We ran LAK + Boltzmann transport with a constant relaxation time on AlPdLu in P-62m (relaxed using the r2SCAN functional) (remark: the same calculation in r2SCAN missed its lab check on Hall coefficients for a constant mean free path; so anisotropic that a polycrystal's value can lie far from the mean) and found that its ordinary low-field Hall coefficient RH for B ∥ a at 295 K (negative for electrons) is 1.85 ×10⁻¹⁰ m³/C, its ordinary weak-field Hall coefficient at 295 K with the field along the c axis (negative for electron-like carriers) is 1.15 ×10⁻¹⁰ m³/C and its ordinary ⟨RH⟩ (295 K, B → 0, orientation average) is 1.62 ×10⁻¹⁰ m³/C.

We ran RPBE + Boltzmann transport with electron-phonon scattering on CrB-type WB (unit cell chosen so that c < a < b) (remark: the same calculation in r2SCAN missed its lab check on Hall coefficients for a constant mean free path) and found that its ordinary low-field Hall coefficient RH for B ∥ a at 295 K (negative for electrons) is -0.827 ×10⁻¹⁰ m³/C, its initial slope dρ_H/dB of the ordinary Hall resistivity for B ∥ b at 295 K (negative if electron-like) is -0.853 ×10⁻¹⁰ m³/C, its ordinary weak-field Hall coefficient at 295 K with the field along the c axis (negative for electron-like carriers) is -1.93 ×10⁻¹⁰ m³/C, its ordinary ⟨RH⟩ (295 K, B → 0, orientation average) is -1.20 ×10⁻¹⁰ m³/C and its μ_Hall (295 K, e-ph scattering only, from direction-averaged quantities) is 8.2 cm²/(V s).

We ran r2SCAN + Boltzmann transport with a constant mean free path on Mg4Rh7As6 in Im-3m (r2SCAN structure) (remark: this method missed its lab check; the bands' parts of the mean Hall coefficient nearly cancel, so unequal scattering could change even its sign) and found that its ordinary Hall coefficient for ωcτ ≪ 1 at 295 K (RH < 0 for electrons) is 2.02 ×10⁻¹⁰ m³/C.

We ran r2SCAN with spin–orbit coupling + Boltzmann transport with a constant mean free path on La2Te5 in Cmcm (r2SCAN-relaxed structure, a < c < b) (remark: the same calculation in r2SCAN missed its lab check; without dispersion, so weakly bound layers or chains may lie too far apart; the mean Hall coefficient's sign depends on the scattering that is assumed; may not be converged; so anisotropic that a polycrystal's value can lie far from the mean; numerically unsure, as it hardly conducts in one direction) and found that its ordinary low-field Hall coefficient RH for B ∥ a at 295 K (negative for electrons) is -33.4 ×10⁻¹⁰ m³/C, its initial slope dρ_H/dB of the ordinary Hall resistivity for B ∥ b at 295 K (negative if electron-like) is -0.001 ×10⁻¹⁰ m³/C, its ordinary weak-field Hall coefficient at 295 K with the field along the c axis (negative for electron-like carriers) is -13.1 ×10⁻¹⁰ m³/C and its ordinary ⟨RH⟩ (295 K, B → 0, orientation average) is -15.5 ×10⁻¹⁰ m³/C.

We ran PBEsol + Boltzmann transport with a constant relaxation time on ZrCo6Ge6 in P6/mmm (r2SCAN structure) (remark: the same calculation in r2SCAN missed its lab check on Hall coefficients for a constant mean free path; so anisotropic that a polycrystal's value can lie far from the mean) and found that its ordinary low-field Hall coefficient RH for B ∥ a at 295 K (negative for electrons) is 2.19 ×10⁻¹⁰ m³/C, its ordinary weak-field Hall coefficient at 295 K with the field along the c axis (negative for electron-like carriers) is 5.91 ×10⁻¹⁰ m³/C and its ordinary ⟨RH⟩ (295 K, B → 0, orientation average) is 3.43 ×10⁻¹⁰ m³/C.

We ran LAK + Boltzmann transport with a constant relaxation time on LiCa2Ge3 in Pnnm (r2SCAN structure, axes c < a < b) (remark: the same calculation in r2SCAN missed its lab check on Hall coefficients for a constant mean free path; so anisotropic that a polycrystal's value can lie far from the mean; numerically unsure, as it hardly conducts in one direction) and found that its ordinary low-field Hall coefficient RH for B ∥ a at 295 K (negative for electrons) is 4.17 ×10⁻¹⁰ m³/C, its initial slope dρ_H/dB of the ordinary Hall resistivity for B ∥ b at 295 K (negative if electron-like) is 12.8 ×10⁻¹⁰ m³/C, its ordinary weak-field Hall coefficient at 295 K with the field along the c axis (negative for electron-like carriers) is 13.9 ×10⁻¹⁰ m³/C and its ordinary ⟨RH⟩ (295 K, B → 0, orientation average) is 10.3 ×10⁻¹⁰ m³/C.

We ran HSE06 + Boltzmann transport with a constant relaxation time on bcc Ba (relaxed using the r2SCAN functional) (remark: the same calculation in r2SCAN missed its lab check on Hall coefficients for a constant mean free path; the structure isn't fully relaxed) and found that its ordinary Hall coefficient for ωcτ ≪ 1 at 295 K (RH < 0 for electrons) is 10.3 ×10⁻¹⁰ m³/C.

When simple cubic Sb (relaxed using the r2SCAN functional) is calculated with LAK + Boltzmann transport with a constant relaxation time (remark: the same calculation in r2SCAN missed its lab check on Hall coefficients for a constant mean free path; without dispersion, so weakly bound layers or chains may lie too far apart; the lattice has imaginary phonons at 295 K in one or more functionals), the ordinary Hall coefficient for ωcτ ≪ 1 at 295 K (RH < 0 for electrons) is 0.330 ×10⁻¹⁰ m³/C.

We ran r2SCAN with spin–orbit coupling + Boltzmann transport with a constant mean free path on Zr5Te4 in I4/m (relaxed using the r2SCAN functional) (remark: the same calculation in r2SCAN missed its lab check; a component's sign depends on the scattering that is assumed) and found that its ordinary low-field Hall coefficient RH for B ∥ a at 295 K (negative for electrons) is -0.160 ×10⁻¹⁰ m³/C, its ordinary weak-field Hall coefficient at 295 K with the field along the c axis (negative for electron-like carriers) is 5.17 ×10⁻¹⁰ m³/C and its ordinary ⟨RH⟩ (295 K, B → 0, orientation average) is 1.62 ×10⁻¹⁰ m³/C.

When Nb3B3C in Cmcm (r2SCAN cell and atomic positions, with b > a > c) is calculated with r2SCAN + Boltzmann transport with a constant mean free path (remark: this method missed its lab check; so anisotropic that a polycrystal's value can lie far from the mean), the ordinary low-field Hall coefficient RH for B ∥ a at 295 K (negative for electrons) is -5.36 ×10⁻¹⁰ m³/C, the initial slope dρ_H/dB of the ordinary Hall resistivity for B ∥ b at 295 K (negative if electron-like) is -1.24 ×10⁻¹⁰ m³/C, the ordinary weak-field Hall coefficient at 295 K with the field along the c axis (negative for electron-like carriers) is -5.05 ×10⁻¹⁰ m³/C and the ordinary ⟨RH⟩ (295 K, B → 0, orientation average) is -3.88 ×10⁻¹⁰ m³/C.

We ran HSE06 + Boltzmann transport with a constant relaxation time on C15 TaV2 in Fd-3m (r2SCAN structure) (remark: the same calculation in r2SCAN missed its lab check on Hall coefficients for a constant mean free path) and found that its ordinary Hall coefficient for ωcτ ≪ 1 at 295 K (RH < 0 for electrons) is 4.17 ×10⁻¹⁰ m³/C.

When A15 V3Sb (relaxed using the r2SCAN functional) is calculated with r2SCAN + Boltzmann transport with a constant relaxation time (remark: this method missed its lab check on Hall coefficients for a constant mean free path), the ordinary Hall coefficient for ωcτ ≪ 1 at 295 K (RH < 0 for electrons) is 3.80 ×10⁻¹⁰ m³/C.